Computed values

Crystal  Space group  Case  Method  Remark  Result
Au2Ag2Ga  No. 127  -3% axial strain along [110] at fixed cross-section  DFT (r2SCAN)  doubtful  strain-induced change in total energy 8.636 meV/atom
Ti2Ta5  R-3m  -  DFT (r2SCAN)  -  mass density 13.33 g/cm³; mean nearest-neighbour (NN) spacing 2.817 Å; unit cell dimension a 4.651 Å; c-axis length 19.95 Å; average distance from the Ta site to its first coordination shell 2.988 Å
CH3Cl3Sn  No. 62  +1.2% shear, axes [001] and [010]  GLLB-SC  -  hole effective mass mh* harmonically averaged over directions 1.531 m₀
TiIrCuIn  No. 216  ε_biax = +1.6% in the (111) plane  vdW-DF3-opt1  -  calculated Eg 0.00 eV